Relaxed structures from a DFT study of Sn on Ga's site in GaAlAs2 (P-4m2)

They can include metastable forms and reference structures, such as a clean host or a free molecule. Learned potentials proposed many of the starting structures, and made any amorphous part.

A periodic cell (Al12As24Ga11Sn, charge -1), relaxed in r2SCAN with forces of up to 0.11 eV/Å left:
48
Lattice="-4.0142 -8.0284 -5.6691 4.0142 -8.0284 5.6691 -8.0284 4.0142 5.6691" pbc="T T T"
Al -2.061 -10.055 -2.858
Al -2.062 -5.984 -2.858
Al -6.087 -5.966 -2.788
As -2.018 -8.017 -1.485
As -2.006 -12.038 -1.419
As -6.031 -8.018 -1.435
As -5.991 -3.978 -1.392
As -1.999 -4.024 -1.399
Ga -8.021 -3.988 -0.051
Ga -4.011 -12.04 0.022
Ga -0.014 -11.941 -0.011
Ga -3.983 -7.994 -0.035
Ga -0.015 -8.032 -0.011
Ga -0.022 -4.122 0.019
Ga -3.992 -4.013 0.025
Sn -11.441 -4.046 0.41
As -3.972 -9.986 1.373
As 0.033 -9.993 1.434
As -8.085 -6.007 1.375
As -4.02 -6.019 1.429
As -8.093 -1.994 1.387
As -4.048 -2.002 1.424
As -0.1 -13.771 1.531
As 0.022 -6.077 1.45
As -0.135 -2.33 1.597
Al -5.999 -9.974 2.718
Al -1.986 -10.027 2.823
Al -6.063 -6.008 2.8
Al -2.001 -6.016 2.844
Al -6.075 -1.995 2.802
Al 2.035 -10.019 2.89
Al 2.042 -6.066 2.896
Al -2.112 -2.063 2.915
As -5.8 -12.026 3.924
As -6.04 -8.02 4.204
As -1.958 -8.031 4.24
As -6.046 -4.006 4.213
As -6.062 0.008 4.224
As 2.219 -8.052 4.339
As -2.052 -4.048 4.319
Ga 0.126 -8.051 5.628
Ga -4.008 -8.036 5.62
Ga -4.043 0.005 5.638
Ga -4.059 -4.036 5.7
As -4.055 -6.063 7.069
As 0.014 -6.061 7.052
As -4.041 -1.991 7.064
Al -2.006 -6.067 8.397
